solute Ag at the Σ11 (113) [1-10] symmetric tilt boundary of a bcc Mo bicrystal, substitutional at Mo site, 1.01 solute atoms/nm² by r2SCAN meta-GGA -> minimum Ag-Mo distance 2.81 Å, silver solute charge by Bader partitioning -0.35 e, increase in normal expansion over the pure, solute-free grain boundary 0.02 Å